Calculated properties

- β-Si₃N₄(0001) with mixed NH₂ (6.0 per nm²) and NH (6.0 per nm²) termination, reaction Hf-N-H* + TaCl5 → Hf-N-TaCl4* + HCl (next cycle's ligand exchange; following N-H* + HfCl4 → N-HfCl3* + HCl and then N-HfCl3* + NH3 → N-HfCl2(NH2)* + HCl and then N-HfCl2(NH2)* + NH3 → N-HfCl(NH2)2* + HCl and then N-HfCl(NH2)2* + NH3 → N-Hf(NH2)3* + HCl; the grafted Hf is bonded to one N and two NH2 of the surface), cell cross-section 1.50 nm² parallel to the surface: rev-vdW-DF2//r²SCAN+rVV10 (remark: not checked against measurements) ΔE_rxn from the separated reactants to the separated products -0.75 eV, E(separated products, best site found) − E(separated reactants) -1.20 eV, reaction energy from separated reactants to adsorbed products, before desorption -2.37 eV, desorption energy of the gaseous product 1.62 eV
- F-covered Ru(0001) (8.9 F atoms per nm² on the terrace), etch step *RuF4 + *F → RuF5(g) (the Ru is an adatom, and takes F from the terrace), simulation cell with a 1.01 nm² cross-section parallel to the surface: rev-vdW-DF2//r²SCAN+rVV10 (remark: not checked against measurements) ΔEr for forming the adsorbed products, before they desorb -0.16 eV
- a-SiO₂ slab with 4.1 surface OH per nm², reaction Ru(C6H6)(chd) → Ru(C6H6)* + chd (Ru(C6H6)(chd) = (benzene)(1,3-cyclohexadiene)ruthenium) at a full inhibitor layer of acetic acid (bound by AcOH + OH* → C2H3O2* + H2O; 3.4 per nm²), cell footprint 1.45 nm²: optB88-vdW//r²SCAN+rVV10 (remark: not checked against measurements; one patch of a glass that a learned potential made; the separated products may be too high; the slab has a lower form) ΔE_rxn (separated reactants → separated products) 2.46 eV
- hydrogen-terminated Si(001)-2×1 surface with one germanium atom just beneath the reaction site, reaction H* + H* → H2(g) (recombinative desorption) at the two atoms of one dimer (Si-H and Si-H), cell cross-section 2.36 nm² parallel to the surface: ωB97M-V//r²SCAN+rVV10 with a CCSD(T) cluster correction (remark: not checked against measurements) reaction energy to the separated products 2.26 eV, reaction energy, final state = products on the surface before desorption 2.21 eV, desorption energy of the gaseous product 0.05 eV
- the reaction CoO(Me-amd)* → Co(Me-amd)* + O* on Co(0001), Me-amd: N,N'-dimethylacetamidinate: rev-vdW-DF2 (remark: this method puts whole depositions too far uphill) ΔEr (each adsorbed species calculated separately) 0.17 eV
- reaction TiCpCl2* → TiCpCl* + Cl* on N/Ti-terminated TiN(100): RPBE//rev-vdW-DF2 (remark: this method puts whole depositions too far uphill) ΔEr (each adsorbed species calculated separately) 0.38 eV
- the reaction C2H6* → 2 CH3* on Al-terminated θ-CuAl2(001): r²SCAN+rVV10//rev-vdW-DF2 (remark: not checked against measurements) ΔEr (each adsorbed species calculated separately) -0.12 eV
- dissociation of adsorbed Ni(CH₃C(O)CHC(CH₂)O)(acac) into Ni(acac)* and CH₃C(O)CHC(CH₂)O* on Ni(111), acac: acetylacetonate: RPBE//rev-vdW-DF2 (remark: this method puts whole depositions too far uphill) ΔEr (each adsorbed species calculated separately) -0.55 eV
- the reaction AlH(CH3)2Cl* → Al(CH3)2Cl* + H* on Al-terminated Al3Ta(110): optB88-vdW//rev-vdW-DF2 (remark: this method puts whole depositions too far uphill) ΔEr (each adsorbed species calculated separately) 0.21 eV
- dissociation of adsorbed NbBr₅ into NbBr₄* and Br* on Si-terminated NbSi₂(101̄2): RPBE//rev-vdW-DF2 (remark: this method puts whole depositions too far uphill) ΔEr (each adsorbed species calculated separately) -1.00 eV
- fluorinated α-Al₂O₃(0001), θ(F) = 15.3 nm⁻², ligand transfer F* + Al(CH3)3 → CH3* + AlF(CH3)2, which hands CH3 to a top Al atom (originally bonded to 3 O and 3 F), simulation cell with a 1.37 nm² cross-section parallel to the surface: RPBE//r²SCAN+rVV10 (remark: not checked against measurements; a surface atom is also pulled from its site; the product has a lower form) ΔE_rxn (separated reactants → separated products) 1.26 eV, product desorption energy 0.65 eV
- reaction Al(EtCp)* → Al* + (EtCp)* on Al/Ni-terminated NiAl(110): rev-vdW-DF2 (remark: this method puts whole depositions too far uphill) ΔEr (each adsorbed species calculated separately) 1.31 eV
- the reaction CH* + O* → OH* + C* on Pt(111): RPBE//rev-vdW-DF2 (remark: not checked against measurements) ΔEr (each adsorbed species calculated separately) 0.51 eV
- bare Mo(110), reaction SiH3* → SiH2* + H* (further dissociation; following SiH4 → SiH3* + H*; the grafted Si is bonded to three Mo of the surface), 1.12 nm² cell: r²SCAN+rVV10 (remark: not checked against measurements) reaction energy (ΔE_rxn) -0.23 eV, reaction energy to the product, at the best site found -0.46 eV
- the reaction SiBr2N(CH3)2* → SiBrN(CH3)2* + Br* on Si-terminated hexagonal MoSi2(10-11): optB88-vdW//rev-vdW-DF2 (remark: not checked against measurements; the surface itself rearranges) ΔEr (each adsorbed species calculated separately) -0.69 eV
- the reaction CCHCHC* → CHCHC* + C* on Ir(111): r²SCAN+rVV10//rev-vdW-DF2 (remark: not checked against measurements) ΔEr (each adsorbed species calculated separately) 0.42 eV
- H loss from adsorbed COOH to give CO₂* and H* on β-Mo₂N(001) with Mo/N termination: RPBE//rev-vdW-DF2 (remark: not checked against measurements) ΔEr (each adsorbed species calculated separately) -0.70 eV
- clean Cu(111), reaction pyrrole → C4H4N* + H* (by C-H scission), cell footprint 0.88 nm²: RPBE//r²SCAN+rVV10 (remark: not checked against measurements) reaction energy with the products still adsorbed and the surface annealed, referenced to the separated reactants 1.00 eV
- reaction chain-C6* → CCCCC* + C* on Al-terminated γ-TiAl(110), chain-C6: a chain of bare carbon atoms: RPBE//rev-vdW-DF2 (remark: not checked against measurements) ΔEr (each adsorbed species calculated separately) -0.22 eV
- clean W(110), reaction SiH(NMe2)3 → Si(NMe2)3* + H* (SiH(NMe2)3 = tris(dimethylamino)silane) at a full inhibitor layer of (dimethylamino)trimethylsilane (bound by SiMe3(NMe2) → SiC5H14N* + ½ H2; 2.0 per nm²), cell footprint 1.48 nm²: optB88-vdW//r²SCAN+rVV10 (remark: not checked against measurements; a product has no bond to the surface, and might desorb; other bonds change too) reaction energy from the separated reactants to the adsorbed products -2.13 eV
- bond-breaking step that turns adsorbed Al(CH₃)ClF into adsorbed Al(CH₃)F plus chlorine adatom on Al/Rh-terminated RhAl(110): r²SCAN+rVV10//rev-vdW-DF2 (remark: this method puts whole depositions too far uphill) ΔEr (each adsorbed species calculated separately) -0.08 eV
- carbon-doped oxide (SiCOH) with one CH3 for every three Si (amorphous Si₃₀C₁₀O₅₅H₃₀ model), reaction Si-O + H2O → Si-OH + H-O of one molecule with one Si-O bond, representative scissile bond of 1.6 Å, attacked Si center 4-fold coordinated by O, departing O 2-fold by Si with a bond angle of 164°: r²SCAN on r²SCAN+rVV10 geometries (remark: the same calculation in r2SCAN+rVV10 missed its lab check on reaction energies; the glass is a bond-switching model) ΔE_rxn (vs. free molecule + empty glass, negative = favourable) 0.54 eV
- bond-breaking step that turns adsorbed HN(CH₃)₂ into adsorbed N(CH₃)₂ plus hydrogen adatom on Al/Ir-terminated IrAl(110): optB88-vdW//rev-vdW-DF2 (remark: not checked against measurements) ΔEr (each adsorbed species calculated separately) 0.11 eV
- a-HfO₂ surface, no adsorbates, etch step *HfBr3 + HBr(g) → *HfBr3-Br + H (on 1 O) (HBr splitting its H-Br bond; once the site has reacted with 3 HBr), simulation cell with a 1.19 nm² cross-section parallel to the surface: r²SCAN+rVV10 (remark: not checked against measurements; a surface atom is also pulled from its site; one patch of a glass that a learned potential made; other bonds change too; the product isn't quite the equation's) reaction energy ΔEr from the isolated reactants to the product -1.48 eV
- RhO₂(ads) → RhO(ads) + O(ads) on the Rh(211) surface: r²SCAN+rVV10//rev-vdW-DF2 (remark: this method puts whole depositions too far uphill; the slab's lower magnetic state isn't used) ΔEr (each adsorbed species calculated separately) -0.24 eV
- clean C54-TiSi₂(001) surface, reaction Ru(tmm)(CO)3 → Ru(tmm)(CO)2* + CO* (Ru(tmm)(CO)3 = tricarbonyl(trimethylenemethane)ruthenium) at a full inhibitor layer of pyridine (bound by pyridine → C5H4N* + H*; 3.8 per nm²), less one molecule per cell,, cell footprint 1.57 nm²: optB88-vdW//r²SCAN+rVV10 (remark: not checked against measurements; the slab has a lower form) reaction energy from the separated reactants to the adsorbed products -0.13 eV